DFT results

Within r2SCAN on HSE06 geometries, the nitrogen vacancy next to substitutional zinc on the aluminum site in AlN (aluminum nitride) (charge +1, spin 1/2, about Cs symmetry, nucleus: Al with 4 N at 1.84 to 1.90 Å, 3.14 Å from the atom with the most spin) (remark: the isotropic part lacks core polarization) is found to have an isotropic ²⁷Al HFCC of 8.62 MHz and a b(²⁷Al) = (A_∥ − A_iso)/2 of 0.31 MHz.
The oxygen vacancy next to substitutional yttrium on the aluminum site in sapphire (alumina) (charge +1, spin 1/2, about C1 symmetry, nucleus: Al with 5 O at 1.75 to 1.97 Å, 3.83 Å from the atom with the most spin) was studied in DD-PBE0 on HSE06 geometries (remark: the isotropic part lacks core polarization), where its isotropic ²⁷Al HFCC equals 22.1 MHz and its b(²⁷Al) = (A_∥ − A_iso)/2 equals 4.78 MHz.